Compound; Symmetry; Case; Theory; Result
MgBe2Te3; Cmc21; -; HSE06; theoretical band gap 3.15 eV
Cu3Au-type MnZn3; -; -; r2SCAN; energy of formation -0.10 eV/atom
TmMgAu; P-62m; -; r2SCAN; "shear modulus 26 GPa; Young's modulus 71 GPa"
Ti4ZnAl11; P4/mmm, tetragonal; -; r2SCAN; energy of formation -0.41 eV/atom
CuZn2(BC4N4)3(CN)4; Cm, monoclinic; no spin; r²SCAN+rVV10; volume 15.1 Å³/atom
Er2MgSe4 spinel (310); -; -; r2SCAN; adsorption energy of whole H2 in r2SCAN -0.23 eV
Sc2Cu3Si; P63/mmc, hexagonal; -; r2SCAN; energy of formation -0.46 eV/atom
Pd4Cu3Sb (100); P4/mmm, tetragonal; -; r²SCAN+rVV10; surface energy 1.50 J/m2